{"compound": "low quartz (silica)", "system": "Cu at the Si position, N↑ − N↓ equivalent to 3 μB at q = 0 and 2 μB at q = -1", "method": "HISS", "ΔQ (0/-1) [amu^½ Å]": 3.07, "maximum atomic displacement between charge states 0 and -1 [Å]": 0.23}
{"compound": "diamond cubic silicon", "space_group": "Fd-3m, #227", "system": "Fe in an interstitial position, N↑ − N↓ equivalent to 3 μB at q = +1 and 2 μB at q = 0", "method": "HISS", "remark": "this level is far from its measurements", "ΔQ (+1/0) [amu^½ Å]": 1.09, "maximum atomic displacement between charge states +1 and 0 [Å]": 0.11}
{"compound": "beta-silicon nitride", "space_group": "P6_3/m, #176", "system": "vanadium at the Si position, N↑ − N↓ equivalent to 1 μB at q = 0 and 2 μB at q = -1", "method": "HISS", "ΔQ (0/-1) [amu^½ Å]": 1.03, "maximum atomic displacement between charge states 0 and -1 [Å]": 0.11}
{"compound": "4H-silicon carbide", "system": "Fe in an interstitial position, total spin moment of 3 μB in the +1 charge state and 2 μB in the 0 charge state, with a metastable structure in the +1 charge state", "method": "DD-r²SCAN", "ΔQ (+1/0) [amu^½ Å]": 0.81, "maximum atomic displacement between charge states +1 and 0 [Å]": 0.06}